Calculated properties

formula; case; theory; remark; result
the aqueous oxidation of the Ge-H bond of GeH(GeH3)2-H (a cluster model of germanium) by peracetic acid; 3 further explicit waters, etchant at 1 mol/L, one-step oxidation; ωB97M-V/C-PCM//B3LYP-D4; "this method missed its lab check; B3LYP-D4 and ωB97M-V disagree, so the saddle may be misplaced; probably too high, as this functional overestimates saddles with a long O-O bond; ωB97M-V's barriers for Ge and SiGe are far above those from measured etch rates"; "ΔG‡ at 25 °C (maximum rise in G from the reactants or any prior minimum) 142.8 kJ mol⁻¹; log10 of the Eyring rate constant per bond (s⁻¹) at 25 °C and 1 M etchant -12.2"
silicon–carbon bond scission by the OH⁻ ion in water for SiC or SiCO modeled as the cluster Si(OH)F₂-CH₂SiH₃; 3 additional explicit water molecules, 1 M etchant, associative mechanism; DLPNO-CCSD(T)/CBS//B3LYP-D4 plus ωB97M-V/SMD solvation; this method missed its lab check; "ΔG‡ at 25 °C (maximum rise in G from the reactants or any prior minimum) 128.3 kJ mol⁻¹; log10 of the Eyring rate constant per bond (s⁻¹) at 25 °C and 1 M etchant -9.7"
aqueous cleavage of the Si-B bond of Si(OH)3-BH3⁻ (a cluster model of boron-doped silicon) by OH⁻; 3 further explicit waters, etchant at 1 mol/L, an alternative to the lowest path found, dissociative path; r2SCAN-D4/SMD//B3LYP-D4; "this method missed its lab check; continuum solvation is poor at so high a charge"; ΔG‡ at 25 °C (maximum rise in G from the reactants or any prior minimum) 131.8 kJ mol⁻¹
aqueous cleavage of the Al-O bond of Al(OH)2(H2O)-OSi(OH)3 (a cluster model of a silicate of Al) by acetic acid; pathway with the entering group first bound to the metal, at 1 M etchant with 3 more explicit waters; ωB97M-V/C-PCM//B3LYP-D4; "this method missed its lab check; the metal has fewer neighbors than in many solids, so may react far more easily than its film; the metal may hold too few waters; ωB97M-V's barriers on metals are below measured ones; forms with a further bridge, which can be much lower, were left out"; "largest free energy barrier at 25 °C measured from the reactants or any preceding on- or off-pathway minimum 45.6 kJ mol⁻¹; log10 of the Eyring rate constant per bond (s⁻¹) at 25 °C and 1 M etchant 4.8"
Ge–O bond-breaking reaction in the etching of SiGe oxide by aqueous HF with H₃O⁺, modeled by the Ge(OH)₃-OSi(OH)₃ cluster; microsolvated by 3 additional H2O, c(preassociated etchant) = 1 mol/L, associative path; LC-ωPBE-D3(BJ)/SMD//B3LYP-D4; this method missed its lab check; "ΔG‡ at 25 °C (maximum rise in G from the reactants or any prior minimum) 37.0 kJ mol⁻¹; log10 of the reaction rate per bond in 1/s from the Eyring equation at 25 °C with the preassociated etchant complex at 1 M 6.3"
aqueous acid attack by H₃O⁺ on cluster-modeled SiO₂ (SiF₃-OSi(OH)₃) with hydrolytic Si-O bond rupture; 3 extra explicit H2O, [etchant] = 1 M, associative alternative to the lowest pathway found; ωB97M-V/SMD//B3LYP-D4; "this method missed its lab check; probably too high, as the hydronium must stay beside the bond"; ΔG‡ at 25 °C (maximum rise in G from the reactants or any prior minimum) 75.3 kJ mol⁻¹
OH⁻-mediated Zr–O bond scission in the ZrO₂ model cluster Zr(OH)₃-OZr(OH)₃ in water; 3 additional explicit water molecules, 1 M etchant, hydrolysis; ωB97M-V/SMD//B3LYP-D4; "this method missed its lab check; the metal has fewer neighbors than in many solids, so may react far more easily than its film; the metal may hold too few waters; ωB97M-V's barriers on metals are below measured ones; forms with a further bridge, which can be much lower, were left out"; "ΔG‡ at 25 °C (maximum rise in G from the reactants or any prior minimum) 49.3 kJ mol⁻¹; log10 of the Eyring rate constant per bond (s⁻¹) at 25 °C and 1 M etchant 4.2"
aqueous-phase reaction of HF plus H₃O⁺ with the hafnium silicate model cluster Hf(OH)₃–OSi(OH)₃ that breaks the Hf–O bond; via initial addition of the incoming ligand to the metal, 1 M etchant as a preformed complex, 3 added explicit waters; r2SCAN-D4/SMD//B3LYP-D4; "this method missed its lab check; the metal has fewer neighbors than in many solids, so may react far more easily than its film; the metal may hold too few waters; ωB97M-V's barriers on metals are below measured ones; forms with a further bridge, which can be much lower, were left out"; "ΔG‡ at 25 °C (maximum rise in G from the reactants or any prior minimum) 60.1 kJ mol⁻¹; log10 of the reaction rate per bond in 1/s from the Eyring equation at 25 °C with the preassociated etchant complex at 1 M 2.3"
Si–O bond cleavage in Si(NH₂)₂(OH)-OSiH₃ (silicon oxynitride cluster model) by H2O in aqueous solution; associative mechanism in pure water, 3 extra explicit H2O, alternative to the lowest-energy path found; ωB97M-V/SMD//B3LYP-D4; this method missed its lab check; ΔG‡ at 25 °C (maximum rise in G from the reactants or any prior minimum) 69.8 kJ mol⁻¹
the aqueous cleavage of the Al-O bond of Al(OH)2(H2O)-OSi(OH)3 (a cluster model of a silicate of Al) by NH3; 3 further explicit waters, etchant at 1 mol/L, a path on which the metal first binds the new group; PBE0-D3(BJ)/SMD//B3LYP-D4; "this method missed its lab check; the metal has fewer neighbors than in many solids, so may react far more easily than its film; the metal may hold too few waters; ωB97M-V's barriers on metals are below measured ones; forms with a further bridge, which can be much lower, were left out"; "ΔG‡ at 25 °C (maximum rise in G from the reactants or any prior minimum) 56.8 kJ mol⁻¹; log10 of the Eyring rate constant per bond (s⁻¹) at 25 °C and 1 M etchant 2.8"
reaction of HBr with InCl₂(H₂O)–AsH₂ (model compound for InAs) that cleaves the In–As linkage in aqueous solution; via initial addition of the incoming ligand to the metal, 1 M etchant as a preformed complex, 3 added explicit waters; PBE0-D3(BJ)/SMD//B3LYP-D4; "this method missed its lab check; the metal has fewer neighbors than in many solids, so may react far more easily than its film; the metal may hold too few waters; ωB97M-V's barriers on metals are below measured ones"; "ΔG‡ at 25 °C (maximum rise in G from the reactants or any prior minimum) 46.2 kJ mol⁻¹; log10 of the reaction rate per bond in 1/s from the Eyring equation at 25 °C with the preassociated etchant complex at 1 M 4.7"
the aqueous cleavage of the Si-O bond of Si(NH2)3-OSiH3 (a cluster model of silicon oxynitride) by water (helped by H3PO4); 3 further explicit waters, etchant at 1 mol/L, an alternative to the lowest path found, associative path; LC-ωPBE-D3(BJ)/SMD//B3LYP-D4; this method missed its lab check; ΔG‡ at 25 °C (maximum rise in G from the reactants or any prior minimum) 102.1 kJ mol⁻¹
the aqueous cleavage of the Sn-O bond of Sn(OH)3-OSi(OH)3 (a cluster model of a silicate of Sn) by HF; 3 further explicit waters, etchant at 1 mol/L, a path on which the metal first binds the new group; LC-ωPBE-D3(BJ)/SMD//B3LYP-D4; "this method missed its lab check; the metal has fewer neighbors than in many solids, so may react far more easily than its film; the metal may hold too few waters; ωB97M-V's barriers on metals are below measured ones; forms with a further bridge, which can be much lower, were left out"; "largest free energy barrier at 25 °C measured from the reactants or any preceding on- or off-pathway minimum 48.5 kJ mol⁻¹; log10 of the Eyring rate constant per bond (s⁻¹) at 25 °C and 1 M etchant 4.3"
reaction of HCl with Ga(OH)₂(H₂O)–NH₂ (model compound for GaN) that cleaves the Ga–N linkage in aqueous solution; via initial addition of the incoming ligand to the metal, 1 M etchant as a preformed complex, 3 added explicit waters; LC-ωPBE-D3(BJ)/SMD//B3LYP-D4; "this method missed its lab check; the metal has fewer neighbors than in many solids, so may react far more easily than its film; the metal may hold too few waters; ωB97M-V's barriers on metals are below measured ones"; "ΔG‡ at 25 °C (maximum rise in G from the reactants or any prior minimum) 43.6 kJ mol⁻¹; log10 of the reaction rate per bond in 1/s from the Eyring equation at 25 °C with the preassociated etchant complex at 1 M 5.2"
Si–O scission (cluster: Si(CH₃)(OH)₂-OSiH₃, model for: low-k OSG, etchant: H₃PO₄, solvent: water); 3 extra explicit H2O, [etchant] = 1 M, associative alternative to the lowest pathway found; ωB97M-V/C-PCM//B3LYP-D4; "this method missed its lab check; a structure keeps a stray imaginary mode"; ΔG‡ at 25 °C (maximum rise in G from the reactants or any prior minimum) 87.8 kJ mol⁻¹
Si–N bond-breaking reaction between NH₃ and Si(NH₂)₃-NHSiH₃ (silicon nitride in the cluster approximation) under aqueous conditions; 3 additional explicit water molecules, 1 M etchant, associative mechanism; LC-ωPBE-D3(BJ)/SMD//B3LYP-D4; "this method missed its lab check; ωB97M-V's Si-N barriers are far below those from measured etch rates"; "ΔG‡ at 25 °C (maximum rise in G from the reactants or any prior minimum) 102.3 kJ mol⁻¹; log10 of the Eyring rate constant per bond (s⁻¹) at 25 °C and 1 M etchant -5.1"
aqueous cleavage of the Si-O bond of Si(OCH3)2(CH2OC(O)(C(CH3)(=CH2)))-OCH3 by acid hydrolysis with H3O⁺; 3 additional explicit water molecules, 1 M etchant, associative mechanism; PBE0-D3(BJ)/SMD//B3LYP-D4; "this method missed its lab check; probably too high, as the hydronium must stay beside the bond"; "ΔG‡ at 25 °C (maximum rise in G from the reactants or any prior minimum) 66.8 kJ mol⁻¹; log10 of the Eyring rate constant per bond (s⁻¹) at 25 °C and 1 M etchant 1.1"
aqueous cleavage of the Sn-O bond of Sn(CH3)(OH)2-OSn(OH)2CH3 (a cluster model of a tin-oxo resist) by acid hydrolysis with H3O⁺; 3 additional explicit water molecules, 1 M etchant, hydrolysis; ωB97M-V/SMD//B3LYP-D4; "this method missed its lab check; rough, as its top isn't a saddle; the metal has fewer neighbors than in many solids, so may react far more easily than its film; the metal may hold too few waters; ωB97M-V's barriers on metals are below measured ones; forms with a further bridge, which can be much lower, were left out"; "ΔG‡ at 25 °C (maximum rise in G from the reactants or any prior minimum) 12.4 kJ mol⁻¹; log10 of the Eyring rate constant per bond (s⁻¹) at 25 °C and 1 M etchant 10.6"
splitting of the Nb–N bond of NbO(OH)₂-NHNbO(OH)₂ (a molecular model of the oxidised surface of niobium nitride) on reaction with HF in water; pathway with the entering group first bound to the metal, at 1 M etchant with 3 more explicit waters; PBE0-D3(BJ)/SMD//B3LYP-D4; "this method missed its lab check; the metal has fewer neighbors than in many solids, so may react far more easily than its film; the metal may hold too few waters; ωB97M-V's barriers on metals are below measured ones; forms with a further bridge, which can be much lower, were left out"; "ΔG‡ at 25 °C (maximum rise in G from the reactants or any prior minimum) 34.3 kJ mol⁻¹; log10 of the Eyring rate constant per bond (s⁻¹) at 25 °C and 1 M etchant 6.8"
OH⁻-induced Si–Si cleavage of SiH₂(OH)-SiF₃ in water (cluster model for Si); explicit solvation by 3 further H2O, 1 mol dm⁻³ etchant, direct mechanism involving no adduct, as an alternative to the lowest route found; r2SCAN-D4/SMD//B3LYP-D4; this method missed its lab check; ΔG‡ at 25 °C (maximum rise in G from the reactants or any prior minimum) 50.2 kJ mol⁻¹
the aqueous cleavage of the Si-O bond of Si(CH3)2(OH)-OH (a cluster model of a low-k organosilicate) by HF2⁻; 3 further explicit waters, etchant at 1 mol/L, an alternative to the lowest path found, associative path; DLPNO-CCSD(T)/CBS//B3LYP-D4 plus ωB97M-V/SMD solvation; this method missed its lab check; ΔG‡ at 25 °C (maximum rise in G from the reactants or any prior minimum) 67.2 kJ mol⁻¹
scission of the Si-N bond of Si(NH₂)₃-NHSi(OH)₃ (a Si3N4 model cluster) by HF₂⁻ in aqueous solution; 3 additional explicit water molecules, 1 M etchant, associative mechanism; r2SCAN-D4/SMD//B3LYP-D4; "this method missed its lab check; probably overstates the barrier, as another protonated group would leave first; ωB97M-V's Si-N barriers are far below those from measured etch rates"; "ΔG‡ at 25 °C (maximum rise in G from the reactants or any prior minimum) 38.0 kJ mol⁻¹; log10 of the Eyring rate constant per bond (s⁻¹) at 25 °C and 1 M etchant 6.1"
F⁻-induced Ti–N scission under aqueous conditions in the Ti(OH)₃-NHTi(OH)₃ cluster model of an oxidized titanium nitride surface; pathway with the entering group first bound to the metal, at 1 M etchant with 3 more explicit waters; r2SCAN-D4/SMD//B3LYP-D4; "this method missed its lab check; the metal has fewer neighbors than in many solids, so may react far more easily than its film; the metal may hold too few waters; ωB97M-V's barriers on metals are below measured ones; forms with a further bridge, which can be much lower, were left out"; "ΔG‡ at 25 °C (maximum rise in G from the reactants or any prior minimum) 16.0 kJ mol⁻¹; log10 of the Eyring rate constant per bond (s⁻¹) at 25 °C and 1 M etchant 10.0"
aqueous acid attack by H₃O⁺ on cluster-modeled InN (In(OH)₂(H₂O)-NH₂) with hydrolytic In-N bond rupture; 3 additional explicit water molecules, 1 M etchant, hydrolysis; ωB97M-V/C-PCM//B3LYP-D4; "this method missed its lab check; the metal has fewer neighbors than in many solids, so may react far more easily than its film; the metal may hold too few waters; ωB97M-V's barriers on metals are below measured ones"; "ΔG‡ at 25 °C (maximum rise in G from the reactants or any prior minimum) 46.2 kJ mol⁻¹; log10 of the Eyring rate constant per bond (s⁻¹) at 25 °C and 1 M etchant 4.7"
aqueous cleavage of the Si-O bond of Si(CH3)3-OSiH3 (a cluster model of a low-k organosilicate) by water (helped by H2PO4⁻); explicit solvation by 3 extra waters, 1 molar etchant, direct channel, not via an adduct; ωB97M-V/SMD//B3LYP-D4; this method missed its lab check; "ΔG‡ at 25 °C (maximum rise in G from the reactants or any prior minimum) 128.6 kJ mol⁻¹; log10 of the Eyring rate constant per bond (s⁻¹) at 25 °C and 1 M etchant -9.7; decimal logarithm of the second-order Eyring rate coefficient per bond in dm³ mol⁻¹ s⁻¹ at 25 °C and infinite dilution -9.7"
the aqueous cleavage of the Ge-O bond of GeH2(GeH3)-OH (a cluster model of germanium) by HF2⁻; 3 further explicit waters, etchant at 1 mol/L, associative path; ωB97M-V/C-PCM//B3LYP-D4; "this method missed its lab check; rough, as its top isn't a saddle"; "ΔG‡ at 25 °C (maximum rise in G from the reactants or any prior minimum) 65.0 kJ mol⁻¹; log10 of the Eyring rate constant per bond (s⁻¹) at 25 °C and 1 M etchant 1.4"
cleavage of the Ge–H bond in the Ge(SiH₃)F₂–H cluster model of SiGe by OH⁻ in aqueous solution; 3 extra explicit H2O, [etchant] = 1 M, associative alternative to the lowest pathway found; PBE0-D3(BJ)/SMD//B3LYP-D4; "this method missed its lab check; rough, as a constrained structure stands in for a saddle; ωB97M-V's barriers for Ge and SiGe are far above those from measured etch rates"; ΔG‡ at 25 °C (maximum rise in G from the reactants or any prior minimum) 122.8 kJ mol⁻¹
aqueous cleavage of the Si-Si bond of Si(SiH3)(PH2)(OH)-SiH3 (a cluster model of silicon with phosphorus) by HF2⁻; 3 additional explicit water molecules, 1 M etchant, associative mechanism; DLPNO-CCSD(T)/CBS//B3LYP-D4 plus ωB97M-V/SMD solvation; this method missed its lab check; "ΔG‡ at 25 °C (maximum rise in G from the reactants or any prior minimum) 80.9 kJ mol⁻¹; log10 of the Eyring rate constant per bond (s⁻¹) at 25 °C and 1 M etchant -1.4"
the aqueous cleavage of the In-N bond of In(OH)F(H2O)-NHIn(OH)2(H2O) (a cluster model of InN) by HF2⁻; 3 further explicit waters, etchant at 1 mol/L, an alternative to the lowest path found, a path on which the metal first binds the new group; ωB97M-V/SMD//B3LYP-D4; "this method missed its lab check; the metal has fewer neighbors than in many solids, so may react far more easily than its film; the metal may hold too few waters; ωB97M-V's barriers on metals are below measured ones; forms with a further bridge, which can be much lower, were left out"; ΔG‡ at 25 °C (maximum rise in G from the reactants or any prior minimum) 79.1 kJ mol⁻¹
the aqueous oxidation of the Si-Ge bond of Si(OH)3-GeH3 (a cluster model of SiGe) by peracetic acid; 3 further explicit waters, etchant at 1 mol/L, an alternative to the lowest path found, one-step oxidation; ωB97M-V/C-PCM//B3LYP-D4; "this method missed its lab check; ωB97M-V's barriers for Ge and SiGe are far above those from measured etch rates"; ΔG‡ at 25 °C (maximum rise in G from the reactants or any prior minimum) 108.4 kJ mol⁻¹
Si-Cl bond breaking in SiCl₃-Cl (etchant: HF, solvent: water); 3 additional explicit water molecules, 1 M etchant, associative mechanism; ωB97M-V/C-PCM//B3LYP-D4; this method missed its lab check; "ΔG‡ at 25 °C (maximum rise in G from the reactants or any prior minimum) 67.2 kJ mol⁻¹; log10 of the Eyring rate constant per bond (s⁻¹) at 25 °C and 1 M etchant 1.0"
aqueous cleavage of the As-O bond of As(OH)2-OAs(OH)2 (a cluster model of the native oxide of a III-V compound of As) by OH⁻; explicit solvation by 3 further H2O, 1 mol dm⁻³ etchant, direct mechanism involving no adduct, as an alternative to the lowest route found; ωB97M-V/SMD//B3LYP-D4; this method missed its lab check; ΔG‡ at 25 °C (maximum rise in G from the reactants or any prior minimum) 62.9 kJ mol⁻¹